First-principles data

half-Heusler NbCoSb was studied in r²SCAN, where its mean combined spin moment of each Co atom and the polarization it induces equals 0.98 μB.
Within r2SCAN+U, SrCrF4 in C2/c is found to have a mean combined spin moment of each Cr atom and the polarization it induces of 4 μB.
Within r²SCAN, YCoGa in C2/m is found to have a mean combined spin moment of each Co atom and the polarization it induces of 0.93 μB.
SrMg14MnO16 in Pmmm was studied in r²SCAN, where its mean combined spin moment of each Mn atom and the polarization it induces equals 4.95 μB.
V5MnRu4 in P4/mmm was studied in r²SCAN, where its mean combined spin moment of each Mn atom and the polarization it induces equals 2.17 μB.
MgCrF6 in R-3 was studied in r2SCAN+U, where its mean combined spin moment of each Cr atom and the polarization it induces equals 2 μB.
Within r²SCAN, NiPd3Cu4 in Immm is found to have a mean combined spin moment of each Ni atom and the polarization it induces of 0.83 μB.
CrNi2Pd in P4/mmm was studied in r²SCAN, where its mean combined spin moment of each Cr atom and the polarization it induces equals 5.89 μB.
Ca2MnTiO6 in I4/m was studied in r2SCAN+U, where its mean combined spin moment of each Mn atom and the polarization it induces equals 3 μB.
Within r2SCAN+U, KCoB4O6F3 in P21/c is found to have a mean combined spin moment of each Co atom and the polarization it induces of 3 μB.
Within r2SCAN+U, BaCu2(AsO4)2 in P-1 is found to have a mean combined spin moment of each Cu atom and the polarization it induces of 1 μB.
Within r2SCAN+U, KCu(CO3)F in Pmc21 is found to have a mean combined spin moment of each Cu atom and the polarization it induces of 1 μB.
MnGe3I8 in R-3m was studied in r2SCAN+U+rVV10, where its mean combined spin moment of each Mn atom and the polarization it induces equals 5 μB.
Within r²SCAN, Ba2GdPaO6 in Fm-3m is found to have a mean combined spin moment of each Gd atom and the polarization it induces of 7 μB.
Tl2OsBr2Cl4 in C2/m was studied in r2SCAN+rVV10, where its mean combined spin moment of each Os atom and the polarization it induces equals 2 μB.
Within r²SCAN, Tl2Mn2VSe4 in C2/m is found to have a mean combined spin moment of each Mn atom and the polarization it induces of 4.67 μB and a mean combined spin moment of each V atom and the polarization it induces of 2.76 μB.
SrBiMn2O6 in I4mm was studied in r²SCAN, where its mean combined spin moment of each Mn atom and the polarization it induces equals 3.49 μB.
Rb3Fe2S4 in Pnma was studied in r²SCAN, where its mean combined spin moment of each Fe atom and the polarization it induces equals 4.19 μB.
Mn3Co in P4/mmm was studied in r²SCAN, where its mean combined spin moment of each Co atom and the polarization it induces equals 1.42 μB.
Ag3FeV2O8 in C2/c was studied in r2SCAN+U, where its mean combined spin moment of each Fe atom and the polarization it induces equals 5 μB.
Within r2SCAN+U, SrMg2NiF8 in Cmmm is found to have a mean combined spin moment of each Ni atom and the polarization it induces of 2 μB.
Within r2SCAN+U, MnTiO4 in P2/c is found to have a mean combined spin moment of each Mn atom and the polarization it induces of 3 μB.
Sr2FeReO6 in C2/m was studied in r²SCAN, where its mean combined spin moment of each Fe atom and the polarization it induces equals 3 μB.
Within r²SCAN, NiMn2O6 in P-31m is found to have a mean combined spin moment of each Ni atom and the polarization it induces of 2.59 μB and a mean combined spin moment of each Mn atom and the polarization it induces of 2.29 μB.
Within r²SCAN, Na2CrHf2S6 in C2/m is found to have a mean combined spin moment of each Cr atom and the polarization it induces of 4 μB.
Within r²SCAN, MgNi4Ag in F-43m is found to have a mean combined spin moment of each Ni atom and the polarization it induces of 0.42 μB.
Ca2MgIrO6 in C2/m was studied in r²SCAN, where its mean combined spin moment of each Ir atom and the polarization it induces equals 2.79 μB.
Within r²SCAN, VRu3 in P63/mmc is found to have a mean combined spin moment of each V atom and the polarization it induces of 0.31 μB.
Within r2SCAN+U+rVV10, alpha-VO(SO4) is found to have a mean combined spin moment of each V atom and the polarization it induces of 1 μB.
KNiAsO4·H2O in Pmn21 was studied in r2SCAN+U, where its mean combined spin moment of each Ni atom and the polarization it induces equals 2 μB.
AuTiF6 in P-1 was studied in r2SCAN+U+rVV10, where its mean combined spin moment of each Au atom and the polarization it induces equals 1 μB.
Within r²SCAN, AgMgPdF6 in C2/c is found to have a mean combined spin moment of each Pd atom and the polarization it induces of 1 μB.